First-principles data

Ba3Rh2F12 [Pn-3m], element: F
functional: an NMR calculation (GIPAW in r2SCAN-L)
Herzfeld–Berger span Ω of the ¹⁹F CSA tensor: 485 ppm